Calculated properties

Formula & Space group & System & Functional & Remark & Result \\
\hline
MgSn2Sb2 & P63/mmc & - & r²SCAN+rVV10 & - & density 5.91 g/cm³; energy above competing phases 106 meV/atom; cohesive energy 2.93 eV/atom; states at Fermi level 0.29 per eV per atom \\
Mn2SiO4 & R-3 & - & r²SCAN+U & - & magnetic moment 0.00 μB/atom \\
LiMg2V3Fe2Ir4 & P-3m1 & - & r2SCAN & - & formation energy -0.30 eV/atom \\
Ca2Zr2N2S3 & C2/m & - & r2SCAN & - & formation energy -2.06 eV/atom \\
titanium monohydride (TiH) & Fm-3m & (111)-oriented surface & r2SCAN & - & surface energy 1.66 J/m2 \\
GdCoGe & P4/nmm & - & r2SCAN & - & magnetic moment 0.00 μB/atom \\
Mg3WP4 & P-1 & - & r²SCAN+rVV10 & - & density 4.27 g/cm³; energy above competing phases 97 meV/atom; cohesive energy 4.07 eV/atom \\
In5As11O24 & C2 & - & r²SCAN+rVV10 & - & magnetic moment 0.00 μB/atom \\
BaNi2TiO6 & Cm & - & r²SCAN+U & the magnetic order is undecided & magnetisation 0.00 T; lead of parallel spins over the best other order -47 meV per magnetic atom \\
Cr2Mo2Te5 & P-1 & - & r²SCAN+rVV10 & - & volume 24.6 Å³/atom \\
Sc2Tc2O7 & Fd-3m & - & r2SCAN & - & volume 11.1 Å³/atom \\
Fe2GaVO6 & R3 & - & r²SCAN+U & - & formation energy -2.00 eV/atom \\
Zn2W3O8 & P6_3mc & - & r²SCANh & - & calculated band gap 2.86 eV \\
Y3WN5 & C2/m & - & r2SCAN & - & volume 14.5 Å³/atom \\
LaVMnB6 & Imm2 & - & r2SCAN & - & magnetic moment 0.29 μB/atom \\
Y2SnSe4 & C2/m & - & r²SCAN+rVV10 & - & bulk modulus 41 GPa \\
TiMoSi2 & Pmc2_1 & - & r2SCAN & - & density 5.82 g/cm³; energy above competing phases 73 meV/atom; cohesive energy 5.49 eV/atom; states at Fermi level 0.31 per eV per atom \\
Na2SnRuO6 & P2_1/c & - & r2SCAN & - & density 5.33 g/cm³; energy above competing phases 116 meV/atom; cohesive energy 4.35 eV/atom \\
CdFe2S4 & P-3m1 & - & r2SCAN & - & density 3.89 g/cm³; energy above competing phases 103 meV/atom; cohesive energy 3.69 eV/atom \\
VPd6Ga & P4/mmm & double counting: fixed, bands: pbesol, kelvin: 600 & PBEsol+DMFT at 600 K with a fixed double counting & - & magnetic ions' share of the states at the poorer edge of the gap by DMFT, taken as 0 if there is no gap or a wide band sets it 0.00 % \\
double perovskite Ba2ScSbO6 & - & - & r2SCAN & - & bulk modulus 154 GPa \\
Cr6C & Cmcm & - & r2SCAN & - & volume 10.5 Å³/atom \\
VO2 & C2/c & - & r2SCAN & the magnetic order is undecided & largest atomic moment 1.44 μB; magnetisation 0.33 T; lead of parallel spins over the best other order 3 meV per magnetic atom \\
Pd2HfTaSe6 & C2/m & - & r²SCAN+rVV10 & - & formation energy -0.86 eV/atom \\